Formula	Space group	Theory	Remark	Result
cubic Au1 Ca1 La1 Zn1	#216	HSE06 hybrid DFT	-	electronic DOS in a window of about ±0.2 eV centered on the Fermi energy 0.545 states/eV per atom; mean carrier speed at the Fermi energy 4.852 10⁵ m/s
orthorhombic Au2 Rh6 Ta1	#71	PET-MAD-S 1.6 (machine-learned potential)	without LO-TO splitting	highest Γ-point phonon frequency 216 cm^-1
trigonal Ge1 O6 Ta1 Y1	#149	HSE06 hybrid DFT	-	cell volume per atom 12 Å3/atom
tetragonal Rh2 Sc1 Ti1	#123	PET-OMat-S (machine-learned potential)	-	cell volume per atom 16 Å3/atom